{"compound": "tetragonal Cs2RuO2Cl4", "space_group": "I4/mmm, #139", "system": "(1 0 0) facet, 14.5 Å thin film", "method": "SevenNet-0 (machine-learned potential)", "E_surf [J/m2]": 0.1}
{"compound": "tetragonal CaNi4Sn6 intermetallic", "space_group": "I-42m, #121", "system": "(0 0 1) facet, 9.4 Å thin film", "method": "DFT-r2SCAN", "E_surf [J/m2]": 0.5}
{"compound": "rhombohedral NiSeS", "space_group": "R-3m, #166", "system": "two-dimensional structure, 1L", "method": "HSE06+D3(BJ)", "computed energy gap [eV]": 0.0}
{"compound": "orthorhombic ordered ZrS1.5Se0.5", "space_group": "Pmn21, #31", "system": "two-dimensional structure, 1L", "method": "HSEsol", "computed minimum direct band gap [eV]": 1.609}
{"compound": "tetragonal GaAl4As2Sb3", "space_group": "I-4m2, #119", "method": "r2SCAN+SOC", "remark": "doubtful", "electron effective mass m* [m_e]": 0.20}
{"compound": "RbTlCdSe2", "space_group": "C2/m", "system": "(010) surface, 8.8 Å film", "method": "DFT-r2SCAN", "CBM depth below vacuum [eV]": 2.1}
{"compound": "Ba2La4As3N2", "space_group": "I4/mmm", "system": "(101) surface, 14.3 Å film", "method": "HISS", "electronic density of states near the Fermi level (within about 0.2 eV) [states/eV per atom]": 0.280}
{"compound": "tetragonal NbPt12Al3 intermetallic", "space_group": "P4/mmm, #123", "system": "Cd_Al (site 2 of 2), 1/6 substitution", "method": "DFT-PBEsol", "electronic density of states near the Fermi level (within about 0.4 eV) [states/eV per atom]": 0.497}
{"compound": "cubic cesium rubidium lead bromide CsRb3Pb4Br12", "space_group": "Im-3m, #229", "method": "DFT-HSE06", "remark": "doubtful: the cell and its end members may not have kept one structure", "energy of mixing ΔE_mix (reference states: CsPbBr3 and RbPbBr3, both in space group Pm-3m) [meV/atom]": -0.025}
{"compound": "orthorhombic calcium magnesium sulfide CaMg2S3", "space_group": "Immm, #71", "system": "neutral V_Ca, 30-atom supercell, referenced to the pure elements", "method": "DFT (LDA)", "remark": "doubtful: it includes the strain energy of another functional's geometry", "ΔEf [eV]": 7.5}
{"compound": "orthorhombic calcium copper oxide Ca3Cu2O5", "space_group": "Immm, #71", "method": "AM05", "electronic density of states near the Fermi level (within about 0.4 eV) [states/eV per atom]": 0.191}
{"compound": "Y8CGe3Te4", "space_group": "R-3m", "system": "Sb substituting for Ge, 1 in 6", "method": "DFT-HSE06", "computed HOMO-LUMO energy gap ΔEHL [eV]": 0.000}
{"compound": "monoclinic Hf3ZrS4Te4", "space_group": "Pm, #6", "method": "rev-vdW-DF2", "computed energy gap [eV]": 0.0}
{"compound": "tetragonal CaPt2Ga2 intermetallic", "space_group": "I4/mmm, #139", "system": "(1 0 0) facet, 6.1 Å thin film", "method": "optB88-vdW", "work function [eV]": 4.0}
{"compound": "orthorhombic Sr3SeTe2", "space_group": "Immm, #71", "system": "(0 0 1) facet, 20.6 Å thin film", "method": "DFT-r2SCAN", "CBM depth below vacuum [eV]": 2.7}
{"compound": "ordered Zr0.5Ti0.5I2", "system": "neutral Ti_Zr in a sheet, calculated in a cell of 36 atoms", "method": "DFT-r2SCAN", "IP [eV]": 4.3}
{"compound": "orthorhombic Mo2RhNi intermetallic", "space_group": "Pmmm, #47", "system": "neutral Ni_Mo, calculated in a cell of 32 atoms", "method": "DFT-r2SCAN", "electronic density of states near the Fermi level (within about 0.4 eV) [states/eV per atom]": 0.831}
{"compound": "Mg2ScSn3 intermetallic", "system": "slab cut parallel to the (100) plane, approximately 9 Å in thickness, {110}-oriented with respect to the parent tetragonal axes", "method": "DFT-HSE06", "computed energy gap [eV]": 0.0}
{"compound": "tetragonal CoPt2 intermetallic", "space_group": "I4/mmm, #139", "system": "(1 1 0) facet, 7.6 Å thin film", "method": "GAM", "remark": "doubtful: it includes the strain energy of another functional's geometry", "E_surf [J/m2]": 1.9}
{"compound": "tetragonal Mg4NbPd5 intermetallic", "space_group": "P4/mmm, #123", "method": "PET-MAD-S 1.6 (machine-learned potential)", "Hill shear modulus [GPa]": 40.66, "aggregate Young's modulus Y (VRH) [GPa]": 107.8, "C11 [GPa]": 141.9, "C12 [GPa]": 77.76, "C13 [GPa]": 92.00, "C33 [GPa]": 122.1}
{"compound": "triclinic cadmium zinc telluride Cd3Zn4Te7", "space_group": "P1, #1", "system": "As_Te (site 3 of 7), 1/14 substitution", "method": "DFT-r2SCAN", "ΔE_sub [eV]": 1.4}
{"compound": "La4PtSeS2", "space_group": "P2/m", "system": "Br substituting for S (site 1 of 2), 1 in 8", "method": "DFT-HSE06", "electronic density of states near the Fermi level (within about 0.4 eV) [states/eV per atom]": 0.487}
{"compound": "Mg2RhSi", "space_group": "P63/mmc", "system": "neutral Si vacancy, 32-atom cell, from the pure elements", "method": "DFT-r2SCAN", "ΔEf [eV]": 2.7}
{"compound": "triclinic ordered InAs0.25Sb0.75", "space_group": "P-1, #2", "method": "DFT-PBEsol", "electronic density of states near the Fermi level (within about 0.4 eV) [states/eV per atom]": 0.554}